Simulation summary

According to AMSET without the carriers' screening of phonons (r2SCAN's bands fitted to HSE06's, with spin-orbit coupling), NaAlSbAs3 (space group Pnma) (temperature: 600, bands: hse06, carriers: electrons, doping: 19) has a POP share of the total electron scattering rate at 600 K (pure crystal) of 92 %, a polar optical phonon scattering rate of electrons in the pure crystal at 600 K of 88.8 per ps, an electron conductivity σn at 600 K (10¹⁹ electrons/cm³, AMSET) of 81 S/cm and an AMSET-predicted Seebeck coefficient α at 600 K for 10¹⁹ cm⁻³ electron doping of -292 μV/K.
At the AMSET without the carriers' screening of phonons (r2SCAN's bands fitted to HSE06's, with spin-orbit coupling) level, Tl₂InGaTe₄ (space group P4₂/mcm) shows a POP share of the total electron scattering rate at 600 K (pure crystal) of 97 %, a ratio of the maximum n-type power factor along the best axis to the worst-axis power factor at the same carrier concentration (AMSET, 600 K) of 1.7, a maximum n-type power factor along the best axis at 600 K (AMSET) of 23.4 μW/(cm K²), an electron conductivity σn at 600 K (10¹⁹ electrons/cm³, AMSET) of 31 S/cm and a μn from AMSET at 600 K and 10¹⁹ electrons/cm³ of 19 cm²/(V s).
According to AMSET without the carriers' screening of phonons (r2SCAN's bands fitted to HSE06's, with spin-orbit coupling), ordered InAs₀.₅P₀.₅ (space group P4̄m2) has a POP share of the total electron scattering rate at 600 K (pure crystal) of 95 %, a ratio of the maximum n-type power factor along the best axis to the worst-axis power factor at the same carrier concentration (AMSET, 600 K) of 1.0, a maximum n-type power factor along the best axis at 600 K (AMSET) of 8.9 μW/(cm K²), an electron conductivity σn at 600 K (10¹⁹ electrons/cm³, AMSET) of 958 S/cm and a μn from AMSET at 600 K and 10¹⁹ electrons/cm³ of 598 cm²/(V s).
According to AMSET without the carriers' screening of phonons (r2SCAN's bands fitted to HSE06's, with spin-orbit coupling), Sr3LuBi3 (space group Pnma) has a POP share of the total electron scattering rate at 600 K (pure crystal) of 94 %, a ratio of the maximum n-type power factor along the best axis to the worst-axis power factor at the same carrier concentration (AMSET, 600 K) of 3.7, a maximum n-type power factor along the best axis at 600 K (AMSET) of 8.6 μW/(cm K²), an electron conductivity σn at 600 K (10¹⁹ electrons/cm³, AMSET) of 15 S/cm and a μn from AMSET at 600 K and 10¹⁹ electrons/cm³ of 9 cm²/(V s).
According to AMSET without the carriers' screening of phonons (r2SCAN's bands fitted to HSE06's, with spin-orbit coupling), HgCd₂SeS₂ (space group Cmc2₁) has a POP share of the total electron scattering rate at 600 K (pure crystal) of 97 %, a ratio of the maximum n-type power factor along the best axis to the worst-axis power factor at the same carrier concentration (AMSET, 600 K) of 1.1, a maximum n-type power factor along the best axis at 600 K (AMSET) of 3.4 μW/(cm K²), an electron conductivity σn at 600 K (10¹⁹ electrons/cm³, AMSET) of 148 S/cm and a μn from AMSET at 600 K and 10¹⁹ electrons/cm³ of 92 cm²/(V s).
According to AMSET without the carriers' screening of phonons (r2SCAN's bands fitted to HSE06's, with spin-orbit coupling), CuAu₂TaTe₄ (space group P4̄2c) has a POP share of the total electron scattering rate at 600 K (pure crystal) of 86 %, a ratio of the maximum n-type power factor along the best axis to the worst-axis power factor at the same carrier concentration (AMSET, 600 K) of 4.2, a maximum n-type power factor along the best axis at 600 K (AMSET) of 14.9 μW/(cm K²), an electron conductivity σn at 600 K (10¹⁹ electrons/cm³, AMSET) of 20 S/cm and a μn from AMSET at 600 K and 10¹⁹ electrons/cm³ of 12 cm²/(V s).
According to AMSET without the carriers' screening of phonons (r2SCAN's bands fitted to HSE06's, with spin-orbit coupling), Zn₂SnAs₂I₂ (space group P4̄m2) (temperature: 600, bands: hse06, carriers: electrons, doping: 19) has a POP share of the total electron scattering rate at 600 K (pure crystal) of 94 %, a polar optical phonon scattering rate of electrons in the pure crystal at 600 K of 90.4 per ps and an AMSET-predicted Seebeck coefficient α at 600 K for 10¹⁹ cm⁻³ electron doping of -220 μV/K.
At the AMSET without the carriers' screening of phonons (r2SCAN's bands fitted to HSE06's, with spin-orbit coupling) level, CsNaSn2Sb2 (space group R3m) shows a POP share of the total electron scattering rate at 600 K (pure crystal) of 90 %, a ratio of the maximum n-type power factor along the best axis to the worst-axis power factor at the same carrier concentration (AMSET, 600 K) of 1.9, a maximum n-type power factor along the best axis at 600 K (AMSET) of 46.0 μW/(cm K²), an electron conductivity σn at 600 K (10¹⁹ electrons/cm³, AMSET) of 122 S/cm and a μn from AMSET at 600 K and 10¹⁹ electrons/cm³ of 76 cm²/(V s).
At the AMSET without the carriers' screening of phonons (r2SCAN's bands fitted to HSE06's, with spin-orbit coupling) level, KNaAl₂Sb₈ (space group Pmn2₁) (temperature: 600, bands: hse06, carriers: electrons, doping: 19) shows a POP share of the total electron scattering rate at 600 K (pure crystal) of 79 %, a polar optical phonon scattering rate of electrons in the pure crystal at 600 K of 54.9 per ps, an electron conductivity σn at 600 K (10¹⁹ electrons/cm³, AMSET) of 110 S/cm and an AMSET-predicted Seebeck coefficient α at 600 K for 10¹⁹ cm⁻³ electron doping of -337 μV/K.
At the AMSET without the carriers' screening of phonons (r2SCAN's bands fitted to HSE06's, with spin-orbit coupling) level, BiAlTe (space group Pnma) (temperature: 600, bands: hse06, carriers: electrons, doping: 19) shows a POP share of the total electron scattering rate at 600 K (pure crystal) of 75 %, a polar optical phonon scattering rate of electrons in the pure crystal at 600 K of 35.5 per ps and an AMSET-predicted Seebeck coefficient α at 600 K for 10¹⁹ cm⁻³ electron doping of -330 μV/K.
At the AMSET without the carriers' screening of phonons (r2SCAN's bands fitted to HSE06's, with spin-orbit coupling) level, alpha-SnSe (space group Pnma) shows a POP share of the total electron scattering rate at 600 K (pure crystal) of 96 %, a maximum n-type power factor along the best axis at 600 K (AMSET) of 60.1 μW/(cm K²), an electron conductivity σn at 600 K (10¹⁹ electrons/cm³, AMSET) of 139 S/cm and a μn from AMSET at 600 K and 10¹⁹ electrons/cm³ of 87 cm²/(V s).
According to AMSET without the carriers' screening of phonons (r2SCAN's bands fitted to HSE06's, with spin-orbit coupling), Ge₂Te₃ (space group P1) has a POP share of the total electron scattering rate at 600 K (pure crystal) of 89 %, a ratio of the maximum n-type power factor along the best axis to the worst-axis power factor at the same carrier concentration (AMSET, 600 K) of 3.6, a maximum n-type power factor along the best axis at 600 K (AMSET) of 13.0 μW/(cm K²), an electron conductivity σn at 600 K (10¹⁹ electrons/cm³, AMSET) of 12 S/cm and a μn from AMSET at 600 K and 10¹⁹ electrons/cm³ of 8 cm²/(V s).